First-principles data

AlBP2 in P-4m2 was studied in DFT-PBEsol, where its cell volume per atom equals 15.8 Å3/atom.